DFT results

* potassium tin bromide K$_{2}$SnBr$_{6}$ (No. 87): HSEsol computed minimum direct energy gap 2.787 eV, median optical transition energy 8.999 eV
* ordered Mg$_{0.5}$Zn$_{0.5}$TiPt$_{2}$ (No. 166): optB88-vdW DOS within ~0.2 eV of E$_{F}$ 0.695 states/eV per atom
* Hf3TiBi2As2 (P-3m1), P-3m1 order with 0% unlike pairs: vdW-DF3-opt1 DOS within ~0.4 eV of E$_{F}$ 0.379 states/eV per atom
* Sc$_{2}$SbSe (No. 59): hybrid DFT (HSE06) average volume per atom 23 Å³ per atom
* Hf$_{2}$Pt$_{3}$Ni$_{3}$ intermetallic (No. 47): MS0 DOS within ~0.2 eV of E$_{F}$ 0.177 states/eV per atom
* PdPt$_{5}$ intermetallic (No. 12), at a pressure of 7.5 GPa: hybrid DFT (HSE06) computed energy gap 0.0 eV
* HfFe$_{4}$Co intermetallic (No. 216): DFT (r2SCAN) DOS within ~0.2 eV of E$_{F}$ 0.812 states/eV per atom, spin polarization near the Fermi level -60.77 %, polycrystalline shear modulus in the Voigt-Reuss-Hill approximation 52.96 GPa, modulus of elasticity (Hill average) 143.9 GPa, elastic stiffness coefficient c$_{11}$ 234.1 GPa, elastic stiffness coefficient c$_{12}$ 136.8 GPa
* Nb$_{5}$MnPt$_{4}$ intermetallic (No. 123): DFT (r2SCAN) E$_{form}$ -0.5 eV per atom